## (101)-oriented MoScSi surface (Pnma, no. 62)
RPBE results
CO adsorption energy using the revised PBE functional of Hammer, Hansen and Nørskov: -2.648 eV

## GaNaO8S2 (C2/m, no. 12)
r2SCAN+rVV10 results
atomic volume: 12 Å3/atom

## (0001)-oriented InSiTe3 surface (P-31m, no. 162)
r2SCAN results
surface energy per unit area: 0.0 J/m²

## (100)-oriented BaPt2 surface (Fd-3m, no. 227)
r2SCAN results
surface energy per unit area: 0.9 J/m²

## Ca3Fe2O14Si4 (C2/c, no. 15)
r2SCAN+U results
ΔE_f: -2.9 eV/atom

## Bi8Al16TeSe31 (P1)
HSEsol results
theoretical E_g: 2.9 eV

## Bi2CoO6 (P321)
a learned potential, on slabs that it relaxed and DFT didn't results
area-weighted surface energy of the Wulff shape (MLIP-relaxed slabs, no DFT relaxation): 0.99 J/m²
percentage area of the dominant form in the equilibrium habit, from slabs optimised with a machine-learned interatomic potential and not DFT: 32 %
Wulff shape flatness (MLIP-relaxed slabs, no DFT relaxation): 1
elongation of the equilibrium crystal shape from slabs relaxed with a machine-learned potential rather than DFT: 1.01
ECS sphericity from MLFF-relaxed slabs without DFT relaxation: 0.96

## CsNdTe3Zn (Cmcm, no. 63)
r2SCAN results
remark: 4f moments left out
total magnetic moment per atom: 0.0 μ_B/atom

## HfRu48W15 (Fmm2, no. 42)
r2SCAN results
density: 14.32 g/cm3
energy above the lowest-energy combination of other phases: 21 meV atom⁻¹
E_coh: 6.75 eV/atom
total DOS at the Fermi energy: 1.07 per eV per atom

## AlMg32Pt16Sn15 (Fmm2, no. 42)
r2SCAN results
density: 7.64 g/cm3
energy above the lowest-energy combination of other phases: 16 meV atom⁻¹
E_coh: 3.71 eV/atom
total DOS at the Fermi energy: 0.17 per eV per atom

## O7P2Zr (Pnnm, no. 58), gap: HSE06, wavelength: 589, thickness: 500
r2SCAN with independent particles and HSE06's gap, at long wavelengths results
independent-particle refractive index in the long-wavelength limit: 1.59
long-wavelength birefringence in the independent-particle approximation: 0.022

## GeLaS3 (P2_1/c, no. 14)
HSE06 with spin-orbit coupling where it matters, averaged at 300 K, over all directions results
direction-averaged hole mass from HSE06: 1.11 m_0